Calculated properties

formula  space group  system  functional  remark  surface energy σ [J/m2]
Pd₅Se₈  No. 216  (100)-oriented surface  r2SCAN meta-GGA  -  0.4
Al₃Co₂  No. 139  (001)-oriented surface  r2SCAN meta-GGA  -  1.6
Ni₄BiO₈  No. 166  (0001)-oriented surface  r2SCAN meta-GGA  -  0.3
NbCuO₃  No. 12  (111)-oriented surface  DFT (PBEsol)  perhaps lowered by a distortion  0.5
GeVTe₆  No. 12  (100)-oriented surface  r2SCAN+rVV10  -  0.2
antiperovskite Ca3PbO  Pm-3m  (210) surface  r2SCAN meta-GGA  -  1.0
Fe₄LuB  No. 191  (213̄1)-oriented surface  r2SCAN meta-GGA  -  2.5
ZrCu₂Tl₂Te₄  No. 12  (403̄)-oriented surface  r2SCAN+rVV10  -  0.3
ThFe5  P6/mmm  (30-31) surface  r2SCAN meta-GGA  -  2.0
Cu₄Hf₃Ge₂  No. 189  (213̄1)-oriented surface  r2SCAN meta-GGA  -  2.0
Cr₃Nb₃N  No. 227  (331)-oriented surface  r2SCAN+rVV10  -  2.9
Al₂BaTe₄  No. 125  (310)-oriented surface  r2SCAN+rVV10  -  0.4
Cu₁₇Y₂  No. 166  (011̄2)-oriented surface  r2SCAN meta-GGA  -  1.6
Zr2I3Br  Pmn21  (012) surface  r2SCAN meta-GGA  perhaps lowered by a distortion  0.2
Sc₆S₅  No. 12  (101̄)-oriented surface  r2SCAN meta-GGA  -  0.7
CeRhZn2  Cmcm  (112) surface  r2SCAN meta-GGA  -  1.1
Cr₈AlY₇Te₈O₄₈  No. 2  (1̄101)-oriented surface  r2SCAN+U  may be polar  1.3
V6GeSi  Pm-3  (201) surface  r2SCAN meta-GGA  -  2.6
Sc4Ge3  I-43d  (100) surface  r2SCAN meta-GGA  -  1.4
AgLaF₄  No. 174  (101̄0)-oriented surface  r2SCAN meta-GGA  -  0.6
Cu2ZnGeTeSe3  Cm  (021) surface  r2SCAN+rVV10  -  0.6
Al₆IrPr  No. 123  (101)-oriented surface  r2SCAN meta-GGA  -  1.4
Cu8Ge  I4/mmm  (110) surface  DFT (PBEsol)  -  1.6
Ga₃CuPr₂  No. 156  (101̄2)-oriented surface  r2SCAN meta-GGA  -  1.0